With PBE0-D3(BJ)/SMD//B3LYP-D4 with no outer waters, we obtain for the aqueous equilibrium [HfCl(H2O)7]³⁺ + Cl⁻ ⇌ [HfCl2(H2O)5]²⁺ + 2 H2O (remark: the same calculation in ωB97M-V/SMD missed its lab check; the method's mean absolute error on like measurements is 8.8 log units) a log10 of the binding constant at 25 °C of 10.2. Calculations on the oxidation of the Si–Ge bond in the SiGe cluster model SiHF₂-GeH₃ by H₂O₂ in aqueous solution (explicit solvation by 3 extra waters, 1 molar etchant, oxidation in more than one elementary step) with ωB97M-V/SMD//B3LYP-D4 (remark: this method missed its lab check) yield a Gibbs energy of the reactant complex relative to the separated reactants (25 °C) of 26.3 kJ/mol, a Gibbs energy of the first transition state relative to the separated reactants (Si-O forms and H transfer, 25 °C) of 32.6 kJ/mol, a Gibbs energy of the intermediate relative to the separated reactants (adduct, 25 °C) of 31.5 kJ/mol, a Gibbs energy of the second transition state relative to the separated reactants (Ge-O forms, Si-Ge breaks, O-O breaks and H transfer, 25 °C) of 62.1 kJ/mol and a Gibbs energy of the product complex relative to the separated reactants (25 °C) of -451.5 kJ/mol. With RPBE//rev-vdW-DF2, we obtain for CCH₂CH₂C(a) → CCH₂CHC(a) + H(a) on the Ir(111) facet an activation barrier from the adsorbed reactant of 1.15 eV. Calculations on a substitutional silicon atom (Si_Ti) in Ti in P6₃/mmc with DFT (r2SCAN) (remark: not checked against measurements) yield a solution energy (against bulk Si) of -1.52 eV. Calculations on SiMe2Cl2 adsorbed on fluorinated α-Al2O3(0001), with 15.3 bridging F per nm² (coverage 0.73 per nm², intact) with RPBE-D3//r2SCAN+rVV10 (remark: not checked against measurements) yield an adsorption energy (negative if bound) of -0.34 eV. Calculations on the reaction SiH₄* + Cl* → SiH₃* + HCl* on the Co/Si-terminated CoSi(100) surface with optB88-vdW//rev-vdW-DF2 (remark: not checked against measurements) yield a reaction energy (each species adsorbed separately) of 0.67 eV. With DFT-PBEsol, we obtain for GaAs in F-43m (in uniaxial strain normal to (111), lateral lattice held) (remark: past the first instability in r2SCAN) a true tensile stress (at 15% tensile strain) of 12.5 GPa and a true tensile stress (at 18% tensile strain) of 12.1 GPa. Calculations on SiH₃I* ⟶ SiH₃* + I* at the Si-terminated (011) facet of RhSi (MnP structure type, lattice constants b < a < c) with rev-vdW-DF2 (remark: not checked against measurements; a pose with a barely broken bond is lower) yield a reaction energy (each species adsorbed separately) of -1.12 eV. Calculations on an O vacancy with added F near the interface of amorphous HfO2 on amorphous In3GaZn2O8 (0.5 Å into the amorphous In3GaZn2O8 from interface 1) with DFT (r2SCAN) (remark: one site in one model; not checked against measurements) yield a binding energy (positive if bound) relative to interstitial F 5.4 Å into the amorphous In3GaZn2O8 (Fermi level at the CBM of amorphous In3GaZn2O8) of 2.50 eV. With scalar-relativistic Hartree-Fock, we obtain for an isolated Cr⁰–Hg⁰ atom pair (ΔE = E_pair − ΣE_atom, lowest electronic state identified) (remark: not checked against measurements) an interaction energy (0.7 Å apart) of 760.5 eV, an interaction energy (0.8 Å apart) of 447.0 eV, an interaction energy (0.9 Å apart) of 275.7 eV, an interaction energy (1 Å apart) of 176.5 eV, an interaction energy (1.1 Å apart) of 116.7 eV and an interaction energy (1.2 Å apart) of 79.78 eV. Calculations on an O atom (bonded to 1 Ga and 2 Zn; 3.49 Å from the defect) at interstitial H (charge +1; as a hydroxyl; nearest metals Zn at 2.3 Å, Zn at 2.4 Å, Zn at 2.5 Å, Zn at 2.6 Å and In at 2.7 Å) in amorphous indium gallium zinc oxide with an atomic ratio of In:Ga:Zn = 1:1:4 with DFT (r2SCAN) (remark: not checked against measurements; a learned potential made the glass; without the cell's charged background, about 0.2 eV higher per unit of positive charge; with the core hole its sign may differ) yield an initial-state O 1s binding-energy shift (relative to its element's mean in the defect-free film) of -0.27 eV and an initial-state O 1s binding-energy shift (relative to the same atom without the defect) of 0.00 eV. Calculations on the gas-phase ion-pair formation e⁻ + MnCp(OH) → Mn(OH)⁺ + Cp⁻ + e⁻ with B2GP-PLYP-D3(BJ)//ωB97X-D3(BJ) (remark: not checked against measurements) yield a thermochemical threshold energy at 0 K of 8.91 eV.